- Ga3PAsSb (Cm): PBEsol volume per atom 23.7 Å³/atom